compound	symmetry	case	theory	remark	result
SeZn	F-43m, no. 216	diffusion of the Ca_Zn-V_Zn complex, zinc-blende, doubly negative	HSE06 hybrid DFT	The r2SCAN search in 128 sites also met a path whose top is at only about 1.3 eV	migration energy (Em) for three-dimensional transport 1.54 eV; energy of the highest saddle point for an impurity jump 0.21 eV
AgSc0.767In0.233O2	R-3m, no. 166	configurationally random alloy	r2SCAN meta-GGA	-	E_mix 10.9 meV/atom; interaction parameter Ω 0.244 eV per shared site; density ρ 5.95 g/cc; relative excess volume V^E/V_Vegard 0.1 %
olivine-type Ca2GeO4	-	point defect Li_Ca, Wyckoff position 4a (0, 0, 0)	DD-RSH-CAM	further charges may be stable	zero-phonon line for electron capture in charge state 0 4.80 eV; Franck–Condon relaxation energy on electron trapping by the 0 charge state 1.56 eV; ⟨ħω⟩ (e⁻ capture, initial q = 0) 61 meV; lower bound on the Huang–Rhys factor S for electron capture in charge state 0 25.6; classical electron capture barrier for charge state 0 1.70 eV; luminescence band maximum for radiative capture of an electron by the defect with charge 0 3.25 eV
Cd0.886Mg0.114Se	P63mc	random alloy	r²SCAN+rVV10	-	formation energy -0.81 eV/atom
F5OSn2	C2/m, no. 12	(11-1) facet, F termination above SnO, from the bulk band edges	r2SCAN meta-GGA	-	IP 8.56 eV
AgAs2Tb	Pnma, no. 62	neutral point defect V_As, 4c position, (x, y, z) = (0.0, 0.25, 0.71), arsenic-rich environment	r2SCAN meta-GGA	-	unrelaxed defect formation energy 1.31 eV; change in total magnetic moment excluding 4f moments 0.0 μB
Cu2O4W	P-1, no. 2	(001) facet, half a layer of Cu termination above CuO	r2SCAN meta-GGA	-	surface energy σ 0.34 J m⁻²
In4Pd2Y5	Pbam, no. 55	dilute limit of Sn doping	r2SCAN meta-GGA	it replaces In; with a chemical potential of -1.03 eV for the replaced atom	impurity solution energy relative to its pure element -1.27 eV
GeO4Sr2	Fddd, no. 70	point defect F_O	r²SCAN with HSE06 band edges	-	E_ZPL (hole capture, initial charge -1) 3.48 eV; dFC (hole capture, initial charge state -1) 1.43 eV; mean phonon energy Eph for capture of a hole by the -1 charge state 47 meV; lower-bound estimate of the Huang–Rhys parameter S for hole trapping in charge state -1 30.3; classical nonradiative hole-trapping barrier (defect charge -1 before capture) 0.73 eV; emission maximum assuming radiative hole capture by a center of charge -1 2.04 eV
h-BN	P63/mmc, no. 194	Be_B–B_N pair	HSE06 hybrid DFT	-	binding energy Eb (> 0 is attractive) for B_N^× + Be_B^× -> (B_N-Be_B)^× 2.22 eV; binding energy Eb (> 0 is attractive) for B_N^× + Be_B′ -> (B_N-Be_B)′ -0.03 eV; binding energy Eb (> 0 is attractive) for B_N′ + Be_B′ -> (B_N-Be_B)′′ -1.02 eV
FeB-type TiSi	Pnma	dilute Te solute	r2SCAN meta-GGA	it replaces Si; with a chemical potential of -0.59 eV for the replaced atom	impurity solution energy relative to its pure element 1.89 eV
B2 RuTi	-	(110) facet, RuTi termination above RuTi	r2SCAN meta-GGA	-	work function Φ 4.52 eV
RbCuNpS3	Cmcm	-	r2SCAN meta-GGA	-	calculated smallest valence-to-conduction band separation at the same k-point 0.94 eV; calculated Eg^SOC 0.83 eV
CuO3Sr2	Immm, no. 71	V_O migration, ion charge: -2, path: the easiest	r²SCAN on a learned potential's paths	-	activation barrier for hopping 1.59 eV
Ag2BaBr8Ru	P-1, no. 2	-	r²SCAN+rVV10	-	exfoliation energy (E_exf) 16.8 meV/Å²; energy cost per atom of exfoliating a layer 83 meV/atom; monolayer IP 6.64 eV; electron affinity EEA of the free-standing monolayer 6.29 eV
CdK2Pb	Cmcm, no. 63	(100) facet, K termination above CdPb	r2SCAN meta-GGA	-	surface energy σ 0.23 J m⁻²
GeHfS	P4/nmm, no. 129	(001) facet, S termination above Hf	r2SCAN meta-GGA	-	surface energy σ 0.51 J m⁻²
Al3Cs2F12Li	R-3m, no. 166	point defect V_F, 18h position, fractional coordinates 0.14, 0.86, 0.93	r²SCAN with HSE06 band edges	-	number of unpaired electrons (q = +1) 0.00; number of unpaired electrons (q = 0) 1; number of unpaired electrons (q = -1) 0.00
AgIn0.9Ga0.1O2	R-3m, no. 166	configurationally random alloy	r2SCAN meta-GGA	-	average Ga–O nearest-neighbor distance 2.02 angstrom; average In–O nearest-neighbor distance 2.18 angstrom
La2O6PdZn	P21/c, no. 14	point defect Li_Zn, in equilibrium with the competing phases the host would decompose into	r²SCAN with HSE06 band edges	further charges may be stable	energy of formation for net charge 0 with the electron chemical potential at the VBM 1.31 eV; energy of formation for net charge -1 with the electron chemical potential at the VBM 1.62 eV
hexagonal In2S4Zn	P-3m1, no. 164	(0001) facet, S termination above In, from the bulk band edges	HSE06 hybrid DFT	-	CBM depth below vacuum 4.22 eV
BF5Mg	C2/c, no. 15	(100) facet, F termination above MgBF3, from the bulk band edges	r2SCAN meta-GGA	-	IP 9.82 eV
sinoite (N2OSi2)	-	point defect B_N	r²SCAN with HSE06 band edges	further charges may be stable	(−1/−2) defect level above the top of the valence band 5.19 eV; (−1/−2) defect level below the bottom of the conduction band 1.42 eV
skutterudite Co2Ge3S3	-	(10-11) facet, GeS2 termination above Ge	r2SCAN meta-GGA	-	work function Φ 4.74 eV
Cu2O3	R-3c	(0001) surface, ending in Cu over 3 O, from the bulk band edges	r2SCAN meta-GGA	-	CBM depth below vacuum 6.04 eV
HfI4	C2/c, no. 15	point defect Al_Hf	r²SCAN+rVV10 with HSE06 band edges	-	number of unpaired electrons (q = +1) 0.00; number of unpaired electrons (q = 0) 1; number of unpaired electrons (q = -1) 0.00
CoF12Ta2	P-1, no. 2	-	HSE06 hybrid DFT	-	calculated Eg (monolayer) 5.09 eV
CuLaSTe	P21/c, no. 14	(010) facet, La termination above Te	r2SCAN meta-GGA	-	outward displacement of the outermost La atoms relative to the slab centre -0.52 angstrom
As2Cd	I4122, no. 98	(100) facet, As termination above 2 Cd, from the bulk band edges	HSE06 hybrid DFT	-	IP 5.50 eV
Ba2Ge4Pd5	Cmce, no. 64	(010) facet, Pd termination above Ba	r2SCAN meta-GGA	-	outward displacement of the outermost Pd atoms relative to the slab centre -0.22 angstrom
NaS2Tm	R-3m, no. 166	(10-14) facet, S termination above NaTm	r2SCAN meta-GGA	-	outward displacement of the outermost S atoms relative to the slab centre 0.04 angstrom
GaInO4Zn	P2/m, no. 10	H_i–V_In pair, ordered mixed crystal	HSE06 hybrid DFT	the host may rearrange around v_In–H_i(0); the host may rearrange around v_In(0)	binding energy Eb (> 0 is attractive) for neutral pair from neutral constituents 3.19 eV